Simulation summary

## CoAuSn8 (C222), -3% [100] uniaxial strain
WC results
calculated bandgap energy: 0.0 eV

## WSSe, 2D sheet
hybrid DFT (HSE06) results
calculated bandgap energy: 2.1 eV